The (100) surface of Zr6AuAg [I4/mmm] (9.0 Å film) was studied in PBEsol, where its electron work function equals 3.91 eV.
The (10-10) surface of Sr2PtIn6 [P-3m1] (5.7 Å film) was studied in r2SCAN, where its electron work function equals 2.84 eV.
Within r2SCAN, LuPd$_{2}$Si(100) surface [Pnma] (slab thickness = 10.7 Å) is found to have an electron work function of 4.51 eV.
Within LDA, a film, in (110) orientation, of Y$_{2}$RuCo (~7 Å thick, outermost Co replaced by Pt) (remark: doubtful) is found to have an electron work function of 3.61 eV.
Ti$_{2}$NiAu(110) surface [P4mm] (slab thickness = 4.5 Å) was studied in PBEsol, where its electron work function equals 4.31 eV.
Within r2SCAN+rVV10, a two-dimensional crystal of Ni$_{5}$SnSe$_{2}$ [I4/mmm] (number of layers: 1) is found to have an electron work function of 4.89 eV.
Within r2SCAN, TiFe$_{2}$Rh(110) surface [F$\bar{4}$3m] (slab thickness = 4.2 Å) (remark: doubtful) is found to have an electron work function of 4.36 eV.
Within MS-B86bl, the (0001) surface of Ir4Ni [R-3m] (10.7 Å film) is found to have an electron work function of 5.49 eV.
Within r2SCAN, Mg$_{2}$Y$_{3}$In(11$\bar{2}$0) surface [P$\bar{3}$m1] (slab thickness = 10.6 Å) is found to have an electron work function of 3.69 eV.
The (110) surface of Zr2FePd [P4/mmm] (9.0 Å film) was studied in v2-sregTM, where its electron work function equals 3.89 eV.
CaLaCo$_{4}$As$_{4}$(101) surface [P4/mmm] (slab thickness = 3.7 Å) was studied in PBEsol+SOC, where its electron work function equals 4.58 eV.
CaPtGe(10$\bar{1}$0) surface [P$\bar{6}$2m] (slab thickness = 12.1 Å) was studied in rev-vdW-DF2, where its electron work function equals 2.98 eV.
Within r2SCAN, a film, in (10$\bar{1}$0) orientation, of Nb$_{2}$CoAl$_{3}$ (film thickness ~13 Å, plane indexed on the ordered lattice) is found to have an electron work function of 3.96 eV.
Within LDA, L12 NbRh$_{3}$(111) surface (slab thickness = 6.7 Å) is found to have an electron work function of 5.35 eV.
Experimentally, HfB2 (P6/mmm) has a work function of 3.83 eV. AlB2-type HfB$_{2}$(11$\bar{2}$0) surface [P6/mmm] (slab thickness = 10.9 Å) was studied in r2SCAN, where its electron work function equals 4.47 eV.
Within r2SCAN, ScMnSi(100) surface [P4/nmm] (slab thickness = 5.6 Å) is found to have an electron work function of 3.82 eV.
A film, in (110) orientation, of AuAg$_{8}$ (≈12-Å-thick layer, film plane {100} in the underlying cubic frame, outermost Ag exchanged for Cu) was studied in HSE06, where its electron work function equals 4.12 eV.
ZrSnTe$_{4}$(110) surface [Imma] (slab thickness = 5.6 Å) was studied in r2SCAN+SOC, where its electron work function equals 4.95 eV.
Within PBEsol, the (11-20) surface of ZrCrAlC [P-6m2] (6.1 Å film) is found to have an electron work function of 3.26 eV.
Within r2SCAN, the (110) surface of GdPtSi [I41md] (11.6 Å film) is found to have an electron work function of 3.83 eV.
Within PBEsol, the (110) surface of Ni2CuSb [Fm-3m] (10.4 Å film) is found to have an electron work function of 4.71 eV.
Within HSE03, Sc$_{5}$PtAu$_{4}$(101) surface [P4/mmm] (slab thickness = 6.6 Å) is found to have an electron work function of 3.39 eV.
Within HSE06, ZrWGe(001) surface [Pnma] (slab thickness = 12.4 Å) is found to have an electron work function of 4.29 eV.
Ru$_{5}$AuGa$_{6}$(001) surface [Immm] (slab thickness = 6.4 Å) was studied in PBEsol, where its electron work function equals 4.86 eV.